First-principles data

formula & experiment & method & polycrystalline shear modulus in the Voigt-Reuss-Hill approximation [GPa] & modulus of elasticity (Hill average) [GPa] & C11 [GPa] & C12 [GPa] & C44 [GPa] & Poisson's ratio (Voigt–Reuss–Hill average) \\
\hline
zincblende AlAs & shear modulus = 42.4 GPa, Young's modulus = 116 GPa, C11 = 119.9 GPa (zincblende), C12 = 57.5 GPa (zincblende), C44 = 57 GPa (zincblende, 298 K), Poisson's ratio = 0.27 & PET-OMAD-S (machine-learned potential) & 36.56 & 92.89 & 99.76 & 51.28 & 48.15 & 0.270 \\